Task: estimate the PBEsol result for Cd4STe3 in P3m1.
Answer: C33 74.28 GPa, C44 11.62 GPa, Poisson's ratio from the Hill-averaged bulk and shear moduli 0.359, vL (polycrystal) 3.334 km/s, vt (polycrystal) 1.562 km/s and elastic-constant Debye temperature TD 165.1 K

Task: estimate the PBEsol+D3 result for TePCl in P3m1 (on the lattice of TeAsCl).
Answer: C33 28.03 GPa, C44 17.73 GPa and Poisson's ratio from the Hill-averaged bulk and shear moduli 0.203

Task: estimate the PBEsol result for Ta2Au2C in R-3m.
Answer: C33 330.5 GPa, C44 84.07 GPa, Poisson's ratio from the Hill-averaged bulk and shear moduli 0.365, vL (polycrystal) 4.168 km/s, vt (polycrystal) 1.923 km/s and elastic-constant Debye temperature TD 261.2 K

Q: What does PBEsol give for Nb6WPd in I4/mmm?
A: The C33 is 300.5 GPa, the C44 is 66.53 GPa, the Poisson's ratio from the Hill-averaged bulk and shear moduli is 0.353, the vL (polycrystal) is 5.336 km/s, the vt (polycrystal) is 2.545 km/s and the elastic-constant Debye temperature TD is 331.8 K.

Task: estimate the r2SCAN result for Lu4InGaN2 in P-6m2 (on the lattice of Y4InGaN2).
Answer: C33 132.8 GPa, C44 54.33 GPa, Poisson's ratio from the Hill-averaged bulk and shear moduli 0.194, vL (polycrystal) 3.872 km/s, vt (polycrystal) 2.386 km/s and elastic-constant Debye temperature TD 286.4 K

Task: estimate the PBEsol result for ZrHf2N in P4/nmm.
Answer: C33 202.2 GPa, C44 87.07 GPa, Poisson's ratio from the Hill-averaged bulk and shear moduli 0.265, vL (polycrystal) 4.768 km/s, vt (polycrystal) 2.697 km/s and elastic-constant Debye temperature TD 348.0 K

Q: What does r2SCAN give for La2Rh3Hg in R-3m?
A: The C33 is 207.2 GPa, the C44 is 27.65 GPa, the Poisson's ratio from the Hill-averaged bulk and shear moduli is 0.366, the vL (polycrystal) is 3.943 km/s, the vt (polycrystal) is 1.812 km/s and the elastic-constant Debye temperature TD is 223.4 K.

Task: estimate the PBEsol result for Na3Ba3Sb2Bi in P-62m.
Answer: C33 57.95 GPa, C44 23.78 GPa, Poisson's ratio from the Hill-averaged bulk and shear moduli 0.220, vL (polycrystal) 3.288 km/s, vt (polycrystal) 1.970 km/s and elastic-constant Debye temperature TD 199.0 K